Calculated properties

Q: What does DFT (PBEsol) give for orthorhombic Pb3SnSeTe2S in Pmm2 (Pmm2 site ordering, fraction of unlike pairs = 62%)?
A: The E − E(Pmm2 order, 46% unlike pairs) is 26.49 meV/atom.